Simulation summary

bare ruthenium(0001), reaction Ru(dmbd)(CO)3 → C9H9O3Ru* + H* (by C-H scission; Ru(dmbd)(CO)3 = tricarbonyl(2,3-dimethylbutadiene)ruthenium) at a full inhibitor layer of ethanol (bound by EtOH → C2H5O* + ½ H2; 5.7 per nm²), less one molecule per cell,, 1.57 nm² cell; rev-vdW-DF2//r2SCAN+rVV10 (remark: not checked against measurements; the inhibitors move aside, over an unknown barrier); E(adsorbed products) − E(separated reactants): 0.74 eV
amorphous HfO2 with 6.7×10¹⁴ OH/cm², reaction [C4H9S]* + Hf(NEtMe)4 → NEtMe* + [C4H9S]Hf(NEtMe)3 (Hf(NEtMe)4 = tetrakis(ethylmethylamido)hafnium) at a full inhibitor layer of butanethiol (bound by BuSH + OH* → C4H9S* + H2O; 3.3 per nm²), less one molecule per cell,, 1.19 nm² cell; HSE06-D3(BJ)//r2SCAN+rVV10 (remark: not checked against measurements; one patch of a glass that a learned potential made; the separated products may be too high); overall reaction energy, separated reactants to separated products: 1.55 eV